Calculations on interstitial H near the interface of amorphous Al2O3 on amorphous SiO2 (0.3 Å into the amorphous SiO2 from interface 2, bonded to 1 O at charge +1, bonded to 1 Al at charge -1) with r²SCAN (remark: one site in one model; a lower state of another sort isn't counted; the H stays a proton, with its electrons on the stack's own atoms; its depth differs with its charge; the same calculation in HSE06 missed its lab check) yield an effective correlation energy U (charge 0) of -2.70 eV.
With r²SCAN, we obtain for a Ga vacancy near the interface of Al2O3 on GaN(0001) (interface 1: Ga-polar GaN(0001) against Al2O3, site 6.1 Å into GaN with 4 N neighbours) (remark: one site in one model; the defect moves or rebonds away from this site; not converged with the cell's size; the same calculation in HSE06 missed its lab check) an effective correlation energy U (charge +3) of 0.78 eV.
With r²SCAN, we obtain for H interstitial near the m-ZrO2(001)/a-SiO2 interface (depth of 0.9 Å in amorphous SiO2 from interface 1, 1 O neighbor(s) in charge state +1, 1 Si neighbor(s) in charge state -1) (remark: one site in one model; includes a wider rearrangement of the stack; the H stays a proton, with its electrons on the stack's own atoms; its depth differs with its charge; the same calculation in HSE06 missed its lab check) an effective correlation energy U (charge 0) of -2.24 eV.
With TASK, we obtain for a Si dangling bond (backed by three Si, a centre of the Pb family) near the interface of nitrogen-incorporated SiO2 on Si(110) (at a depth of 0.8 Å in the Si from interface 1) (remark: one site in one model; the same calculation in HSE06 failed its lab check) an effective correlation energy U (charge 0) of 0.92 eV.
Calculations on a near-interfacial C_i defect in the SiO2-on-4H-SiC(11-20) structure (0.8 Å into the amorphous SiO2 from interface 1, bonded to 1 C + 1 O at charge +2, bonded to 1 C + 1 O + 1 Si at charge 0) with r²SCAN (remark: one site in one model; the same calculation in HSE06 missed its lab check) yield an effective correlation energy U (charge +1) of -1.30 eV.
With HISS, we obtain for interstitial O2 in a-In2O3 (cavity-adjacent position occupied in the 0 charge state by spin-triplet O2, with a 2.54 Å In–O bond and the second O uncoordinated by metal) (remark: a learned potential made the glass; not checked against measurements, and a related check on crystals missed; one site in one model) an effective correlation energy U of 0.61 eV.
With HSE06+D3(BJ), we obtain for a singly coordinated O bonded to one Hf near the a-HfO2/monolayer WSe2 interface (at a depth of 1.3 Å in amorphous HfO2 from interface 1) (remark: one site in one model; this method missed its lab check) an effective correlation energy U (charge 0) of -0.38 eV.
With r²SCAN, we obtain for an interstitial O2 molecule in amorphous In-Ga-Zn oxide (In:Ga:Zn = 10:1:1) (at a site beside a void where it rests at charge 0 as a triplet O2 molecule, with O bonded to no metal, and O bonded to In at 2.43 Å) (remark: a learned potential made the glass; not checked against measurements, and a related check on crystals missed; one site in one model) an effective correlation energy U of 0.31 eV.
Calculations on the O2 interstitial in amorphous In-Zn oxide with a cation ratio of In:Zn = 2:1 (site beside a cavity, triplet O2 when q = 0, no metal–O bond at either end) with DD-PBE0 (remark: a learned potential made the glass; not checked against measurements, and a related check on crystals missed; one site in one model) yield an effective correlation energy U of 0.94 eV.
With HSE, we obtain for substitutional N at the O site in a-InGaZnO with In:Ga:Zn = 3:2:1 (original local environment of the O site: 1 Ga at 1.89 Å, 1 Zn at 1.94 Å, 2 In at 2.18 and 2.49 Å) (remark: a learned potential made the glass; not checked against measurements, and a related check on crystals missed; a single hole may be bound too weakly; one site in one model) an effective correlation energy U of 0.00 eV.
Calculations on substitutional N at the O site in a-InGaZnO with In:Ga:Zn = 1:4:1 (O site, d(O–Ga) = 1.82, 2.03, 2.18 Å and d(O–In) = 2.34 Å in the defect-free cell) with HSE (remark: a learned potential made the glass; not checked against measurements, and a related check on crystals missed; a single hole may be bound too weakly; one site in one model) yield an effective correlation energy U of -0.07 eV.
Calculations on near-interface H interstitial in GeO2/Ge(001) (4.2 Å from interface 1 into the Ge, q = +1: bonded to 2 Ge, q = -1: bonded to 1 Ge) with HSE (remark: one site in one model; its rebonding leaves an atom further out short of a bond; this method missed its lab check) yield an effective correlation energy U (charge 0) of -0.05 eV.
With HSE, we obtain for N on O's site in amorphous In-Ga-Zn oxide (In:Ga:Zn = 2:2:1) (at an O site originally bonded to In at 2.05 Å, In at 2.07 Å, In at 2.14 Å) (remark: a learned potential made the glass; not checked against measurements, and a related check on crystals missed; a single hole may be bound too weakly; one site in one model) an effective correlation energy U of -0.30 eV.
Calculations on O vacancy in the vicinity of the a-In3GaZn2O8/a-Al2O3 interface (at a depth of 6.8 Å in amorphous In3GaZn2O8 from interface 1, with 1 Ga, 1 In and 2 Zn nearest neighbors) with r²SCAN (remark: one site in one model; includes a wider rearrangement of the stack; not converged with the cell's size; an unsure charge correction; a lower structure may be missing; the same calculation in HSE06 missed its lab check) yield an effective correlation energy U (charge +1) of 0.02 eV.
With HSE, we obtain for the N dopant at the O site of amorphous In-Ga-O with cation ratio In:Ga = 1:1 (first shell of the O site before the defect is introduced: Ga at 1.83 Å, In at 2.11 and 2.16 Å) (remark: a learned potential made the glass; not checked against measurements, and a related check on crystals missed; a single hole may be bound too weakly; one site in one model) an effective correlation energy U of 0.11 eV.
Calculations on O at an interstitial site in amorphous In-Ga-Zn oxide (In:Ga:Zn = 3:1:1 at. ratio) (site average) with HSE06 (relaxed in HSE06) (remark: a learned potential made the glass; not checked against measurements, and a related check on crystals missed) yield an effective correlation energy U of -0.82 eV.